DFT results

Formula & Space group & Functional & Remark & Result \\
\hline
NaIn2SbTe2 & I-4m2, #119 & r2SCAN & - & hole effective mass (harmonic mean over directions) 0.303 m0 \\
K2Li2ZrSe4 & C2/m, #12 & r2SCAN & doubtful & hole effective mass (harmonic mean over directions) 0.616 m0 \\
PtZnSi4N4 & P42/mcm & PBEsol & - & hole effective mass (harmonic mean over directions) 1.815 m0 \\
Rb2LaBiSe4 & P2/m, #10 & vdW-DF3-opt1 & - & hole effective mass (harmonic mean over directions) 0.616 m0 \\
Mg3O2Se & Cc, #9 & SCAN+rVV10 & - & hole effective mass (harmonic mean over directions) 2.425 m0 \\
BeCd2Se3 & P3m1, #156 & r2SCAN & - & hole effective mass (harmonic mean over directions) 0.357 m0 \\
HfZrTiS6 & P312 & rVV10 & - & hole effective mass (harmonic mean over directions) 0.629 m0; Hill shear modulus 25.49 GPa; Young's modulus E in the Hill approximation 63.22 GPa; elastic modulus C11 136.6 GPa; elastic modulus C12 29.52 GPa \\
MgCdZnTe3 & P63mc, #186 & r2SCAN+rVV10 & - & hole effective mass (harmonic mean over directions) 0.336 m0 \\
ZrPbO4 & Cmmm, #65 & PBEsol & - & hole effective mass (harmonic mean over directions) 1.827 m0; Hill shear modulus 70.48 GPa; Young's modulus E in the Hill approximation 185.7 GPa; ν_VRH 0.317; longitudinal wave velocity of the polycrystalline aggregate 5.933 km/s \\
Na2Li2SSe & P4mm, #99 & PBEsol & doubtful & hole effective mass (harmonic mean over directions) 0.652 m0 \\
Cs2Na2HfSe3S & P1 & PBEsol & - & hole effective mass (harmonic mean over directions) 2.225 m0; Hill shear modulus 4.36 GPa; Young's modulus E in the Hill approximation 11.35 GPa; ν_VRH 0.303; longitudinal wave velocity of the polycrystalline aggregate 2.014 km/s \\
KNaAg2Te2 & P-3m1, #164 & PBEsol & - & hole effective mass (harmonic mean over directions) 0.115 m0; Hill shear modulus 14.81 GPa; Young's modulus E in the Hill approximation 37.61 GPa; elastic modulus C11 83.49 GPa; elastic modulus C12 36.93 GPa \\
Cu2TeI2Br4 & P-1, #2 & vdW-DF2 & doubtful & hole effective mass (harmonic mean over directions) 0.989 m0 \\
K2Mg2PSb & P4mm & r2SCAN & doubtful & hole effective mass (harmonic mean over directions) 0.602 m0 \\
Ba3Se2Te & P-3m1, #164 & r2SCAN & - & hole effective mass (harmonic mean over directions) 0.580 m0; Hill shear modulus 21.04 GPa; Young's modulus E in the Hill approximation 52.53 GPa; elastic modulus C11 61.89 GPa; elastic modulus C12 19.31 GPa \\
BaSn3Te4 & Pm-3m, #221 & r2SCAN & - & hole effective mass (harmonic mean over directions) 0.071 m0 \\
RbHBrI & Pm, #6 & PBEsol & doubtful & hole effective mass (harmonic mean over directions) 0.678 m0 \\
Sn2HfSiO8 & C2/m, #12 & AM05 & - & hole effective mass (harmonic mean over directions) 1.675 m0 \\
InB4PSb3As & P1, #1 & optB86b-vdW & - & hole effective mass (harmonic mean over directions) 0.216 m0 \\
La2YCu3O6 & C2/m, #12 & N12 & doubtful & hole effective mass (harmonic mean over directions) 2.083 m0 \\
Ge3N2O3 & Cmcm, #63 & r2SCAN & doubtful & hole effective mass (harmonic mean over directions) 0.878 m0 \\
Li4HgN2 & R-3m, #166 & vdW-DF2 & - & hole effective mass (harmonic mean over directions) 1.243 m0 \\
Cs2InGaSe4 & C2 & PBEsol & - & hole effective mass (harmonic mean over directions) 1.173 m0; Hill shear modulus 6.12 GPa; Young's modulus E in the Hill approximation 15.81 GPa; frequency of the highest optical mode at Γ in the computed cell 259.2 cm^-1; energy relative to the composition-weighted average of CsGaSe2 and CsInSe2 in their C2/c forms 4.483 meV/atom; ν_VRH 0.291 \\
Rb4SSe & R-3m, #166 & r2SCAN+rVV10 & doubtful & hole effective mass (harmonic mean over directions) 2.814 m0 \\